Computed values

At the r2SCAN+U shifted to the HSE06 gap level, magnesium cobalt pyrophosphate (P21/c) shows a photon energy at which the direct absorption coefficient reaches 1 μm⁻¹ of 5.02 eV, a computed offset of the absorption onset above the band gap of 0.10 eV, a photon energy at which the direct absorption coefficient reaches 10 μm⁻¹ of 7.15 eV, an α_direct at λ = 589 nm of 0.00 per μm and an ideal PCE at 0.5 μm absorber thickness (direct transitions only) of 0.0 %.
At the r2SCAN+U+rVV10 shifted to the HSE06 gap level, Cl6CrMnTl (P312) shows a photon energy at which the direct absorption coefficient reaches 1 μm⁻¹ of 3.04 eV, a computed offset of the absorption onset above the band gap of 0.30 eV, a photon energy at which the direct absorption coefficient reaches 10 μm⁻¹ of 3.94 eV, an α_direct at λ = 589 nm of 0.00 per μm and an ideal PCE at 0.5 μm absorber thickness (direct transitions only) of 4.4 %.
According to r2SCAN shifted to the HSE06 gap, InLiSSe (I212121) has a photon energy at which the direct absorption coefficient reaches 1 μm⁻¹ of 2.94 eV, a computed offset of the absorption onset above the band gap of 0.03 eV, a photon energy at which the direct absorption coefficient reaches 10 μm⁻¹ of 3.62 eV, an α_direct at λ = 589 nm of 0.00 per μm and an ideal PCE at 0.5 μm absorber thickness (direct transitions only) of 5.3 %.
At the r2SCAN shifted to the HSE06 gap level, Ca3SeO6 (P21/c) shows a photon energy at which the direct absorption coefficient reaches 1 μm⁻¹ of 5.26 eV, a computed offset of the absorption onset above the band gap of 0.45 eV, a photon energy at which the direct absorption coefficient reaches 10 μm⁻¹ of 5.77 eV, an α_direct at λ = 589 nm of 0.00 per μm and an ideal PCE at 0.5 μm absorber thickness (direct transitions only) of 0.0 %.